DFT results

Rb₃Ce₂HoS₆ (space group C2/m, #12)
functional: HSE06 hybrid DFT
remark: 4f levels left out
calculated least direct gap: 2.97 eV

CaFe2O4-type strontium scandate
functional: HSE06 hybrid DFT
calculated least direct gap: 5.15 eV
calculated band gap with spin-orbit coupling: 5.15 eV

CaPdO₃ (space group P2₁/m, #11)
functional: HSE06 hybrid DFT
calculated least direct gap: 2.26 eV
calculated band gap with spin-orbit coupling: 1.77 eV

LiSrTa2O6(OH) (space group Ama2)
functional: GW (G0W0 from r2SCAN)
calculated least direct gap: 4.49 eV
quasiparticle weight at valence top: 0.76
quasiparticle weight at conduction bottom: 0.82
calculated band gap with spin-orbit coupling: 4.45 eV
calculated least direct gap with spin-orbit coupling: 4.47 eV

C6H10Ba2O12S2 (space group P21/m)
functional: HSE06 hybrid DFT
calculated least direct gap: 4.81 eV
calculated band gap with spin-orbit coupling: 4.77 eV

PaTl3Po4 (space group Cmmm)
functional: r2SCAN+rVV10
calculated least direct gap: 0.35 eV
calculated band gap with spin-orbit coupling: 0.00 eV

C₁₇H₁₅NO₂ (space group P-1, #2)
functional: r2SCAN+rVV10
calculated least direct gap: 2.63 eV

Rb₅PaSe₅ (space group C2/m, #12)
functional: HSE06 hybrid DFT
calculated least direct gap: 2.62 eV
calculated band gap with spin-orbit coupling: 2.32 eV
calculated least direct gap with spin-orbit coupling: 2.32 eV

K2(ClF4)(HF2) (space group P-1)
functional: HSE06 hybrid DFT
calculated least direct gap: 5.84 eV
calculated band gap with spin-orbit coupling: 5.76 eV

La₅B₄N₉ (space group Pbcm, #57)
functional: r2SCAN meta-GGA
calculated least direct gap: 1.56 eV

C4H5O2N3 (space group P21)
functional: HSE06 hybrid DFT
calculated least direct gap: 4.74 eV
calculated band gap with spin-orbit coupling: 4.74 eV

Ca₈P₅Br (space group I-4, #82)
functional: HSE06 hybrid DFT
calculated least direct gap: 2.45 eV
calculated band gap with spin-orbit coupling: 2.43 eV

CH₅NaO₆P₂ (space group P2₁/c, #14)
functional: HSE06 hybrid DFT
calculated least direct gap: 7.80 eV
calculated band gap with spin-orbit coupling: 7.79 eV

Bi₆O₈S (space group R-3, #148)
functional: GW (G0W0 from r2SCAN)
calculated least direct gap: 3.39 eV
quasiparticle weight at valence top: 0.76
quasiparticle weight at conduction bottom: 0.81
calculated band gap with spin-orbit coupling: 2.90 eV
calculated least direct gap with spin-orbit coupling: 3.16 eV

SnO (stannous oxide) (space group Cmce, #64)
functional: GW (G0W0 from r2SCAN)
calculated least direct gap: 2.74 eV
quasiparticle weight at valence top: 0.76
quasiparticle weight at conduction bottom: 0.80
calculated band gap with spin-orbit coupling: 2.33 eV
calculated least direct gap with spin-orbit coupling: 2.72 eV
experiment: SnO (P4/nmm): smallest direct gap = 2.27 eV, band gap = 0.7 eV (indirect, approximate)

Ra₃Y₂MoO₉ (space group P-3m1, #164)
functional: r2SCAN meta-GGA
calculated least direct gap: 2.39 eV
calculated band gap with spin-orbit coupling: 2.27 eV